Computed values

PBEsol run on CGe4Si5 (space group #119), at 12 GPa finished: DOS within ~0.2 eV of EF = 0.102 states/eV per atom